{"compound": "tetragonal Pd2LaMg2", "space_group": "No. 139", "method": "rVV10", "calculated bandgap [eV]": 0.00}
{"compound": "IrCu4Al5", "space_group": "P4/m", "method": "HSE06", "density of states within about 0.2 eV of the Fermi energy [states/eV per atom]": 0.216}